DFT results

Q: What does r²SCAN ΔSCF on r²SCAN+rVV10 geometries give for a C atom (bonded to N and 3 C; one of 2 alike) of intact adsorbed Mo(NtBu)2(NMe2)2 on hydroxylated m-HfO2(-111) with terminal and bridging OH coverages of 2.3 and 2.3 nm⁻² (adsorption density 0.57 nm⁻²) (remark: not checked against measurements)?
A: The core-level C 1s binding-energy shift (relative to C bonded to N and 3 C in gaseous Mo(NtBu)2(NMe2)2) is -0.05 eV, the initial-state part of the C 1s shift (relative to C bonded to N and 3 C in gaseous Mo(NtBu)2(NMe2)2) is 0.75 eV and the final-state (screening) part of the C 1s shift (relative to C bonded to N and 3 C in gaseous Mo(NtBu)2(NMe2)2) is -0.80 eV.